Ni3V2O8 (nickel orthovanadate) [Cmce, no. 64] was studied in r2SCAN+U, where its degree of spin polarisation of a current flowing in the best direction equals 0.0 %, its largest altermagnetic band splitting equals 0.00 eV, its average AM spin splitting equals 0.000 eV and its E(lowest non-altermagnetic order) − E(lowest altermagnetic order) equals 0.0 meV per magnetic atom.